crystal; case; method; remark; ⁷¹Ga C_Q [MHz]; electric-field-gradient (EFG) asymmetry η
amorphous InGaZnO4 cooled from the melt at 3 K/ps; "Ga atom (bonded to 4 O; 3.89 Å from the defect) at interstitial H (charge -1; as H on metal; nearest metals Zn at 1.5 Å, Ga at 2.5 Å, Ga at 2.7 Å, In at 2.9 Å and Ga at 3.0 Å)"; DFT (r2SCAN); "such values missed their lab check; a learned potential made the glass; usually not the lowest form at this charge; includes a lasting rearrangement of the glass"; -17.2; 0.66